amorphous (SiO2)0.88(ZrO2)0.12 was studied in r2SCAN+rVV10 (remark: a learned potential made the glass), where its specific heat capacity in the harmonic approximation at 100 K equals 0.249 J/(g K), its specific heat capacity in the harmonic approximation at 150 K equals 0.385 J/(g K), its specific heat capacity in the harmonic approximation at 200 K equals 0.498 J/(g K), its specific heat capacity in the harmonic approximation at 250 K equals 0.593 J/(g K), its specific heat capacity in the harmonic approximation at 300 K equals 0.672 J/(g K) and its specific heat capacity in the harmonic approximation at 400 K equals 0.793 J/(g K).
amorphous Al78Hf16Ta6 oxide was studied in r2SCAN+rVV10 (remark: a learned potential made the glass), where its specific heat capacity in the harmonic approximation at 500 K equals 0.644 J/(g K) and its specific heat capacity in the harmonic approximation at 600 K equals 0.676 J/(g K).
Within r2SCAN+rVV10, amorphous 67.4SiO2·22.1CaO·10.5La2O3 (remark: a learned potential made the glass) is found to have a specific heat capacity in the harmonic approximation at 100 K of 0.238 J/(g K), a specific heat capacity in the harmonic approximation at 150 K of 0.354 J/(g K), a specific heat capacity in the harmonic approximation at 200 K of 0.444 J/(g K), a specific heat capacity in the harmonic approximation at 250 K of 0.516 J/(g K), a specific heat capacity in the harmonic approximation at 300 K of 0.574 J/(g K) and a specific heat capacity in the harmonic approximation at 400 K of 0.658 J/(g K).
amorphous Si25As5Se70 was studied in r2SCAN+rVV10 (remark: a learned potential made the glass), where its specific heat capacity in the harmonic approximation at 100 K equals 0.224 J/(g K), its specific heat capacity in the harmonic approximation at 150 K equals 0.275 J/(g K), its specific heat capacity in the harmonic approximation at 200 K equals 0.307 J/(g K), its specific heat capacity in the harmonic approximation at 250 K equals 0.328 J/(g K), its specific heat capacity in the harmonic approximation at 300 K equals 0.341 J/(g K) and its specific heat capacity in the harmonic approximation at 400 K equals 0.355 J/(g K).
amorphous 71HfO2·29Nb2O5 was studied in r2SCAN+rVV10 (remark: a learned potential made the glass), where its specific heat capacity in the harmonic approximation at 500 K equals 0.406 J/(g K) and its specific heat capacity in the harmonic approximation at 600 K equals 0.420 J/(g K).
amorphous (SiO2)0.9(GeO2)0.1 was studied in r2SCAN+rVV10 (remark: a learned potential made the glass), where its specific heat capacity in the harmonic approximation at 100 K equals 0.249 J/(g K), its specific heat capacity in the harmonic approximation at 150 K equals 0.390 J/(g K), its specific heat capacity in the harmonic approximation at 200 K equals 0.508 J/(g K), its specific heat capacity in the harmonic approximation at 250 K equals 0.608 J/(g K), its specific heat capacity in the harmonic approximation at 300 K equals 0.693 J/(g K) and its specific heat capacity in the harmonic approximation at 400 K equals 0.822 J/(g K).
amorphous W64Ta36 was studied in DFT (r2SCAN) (remark: a learned potential made the glass; some cells are partly ordered), where its specific heat capacity in the harmonic approximation at 500 K equals 0.135 J/(g K) and its specific heat capacity in the harmonic approximation at 600 K equals 0.135 J/(g K).
amorphous Ni44Ti27Al19P10 was studied in DFT (r2SCAN) (remark: a learned potential made the glass; some cells are partly ordered), where its specific heat capacity in the harmonic approximation at 100 K equals 0.262 J/(g K), its specific heat capacity in the harmonic approximation at 150 K equals 0.365 J/(g K), its specific heat capacity in the harmonic approximation at 200 K equals 0.423 J/(g K), its specific heat capacity in the harmonic approximation at 250 K equals 0.456 J/(g K), its specific heat capacity in the harmonic approximation at 300 K equals 0.477 J/(g K) and its specific heat capacity in the harmonic approximation at 400 K equals 0.499 J/(g K).